Simulation summary

Cu32MgHg15O64 (copper magnesium mercury oxide) in I-4
functional: PBEsol
volume: 11 Å³ per atom

Nb2B3 (niobium boride) in Cmcm, isolated Hf solute atom
functional: r²SCAN
heat of solution of Hf: -2.17 eV
heat of solution of Hf at saturation: 0.10 eV
change of volume by one atom of Hf: 1.8 Å³

Mn7As10O18Cl8 in P-1
functional: r²SCAN+U+rVV10
bulk modulus: 28 GPa

TiCu3 intermetallic in Fm-3m
functional: r²SCAN+rVV10
density: 7.94 g/cm³
cohesive energy: 4.40 eV/atom
states at Fermi level: 0.665 per eV per atom